We ran optB88-vdW on RbKTl2In4Te4 (space group C2/m) (remark: doubtful: it includes the strain energy of another functional's geometry) and found that its formation energy is -0.42 eV/atom.
When CsMgBiBr$_6$ (space group P312) is calculated with SOGGA, the static ε$_r$ is 7.6.
We ran r²SCAN on RbY$_2$AgS$_4$ (space group P$\bar{6}$m2) and found that its cell volume per atom is 24.6 Å3/atom.
When HfV2CN2 (space group I4mm) is calculated with MACE-MPA-0 (machine-learned potential), the formation energy is -1.13 eV/atom.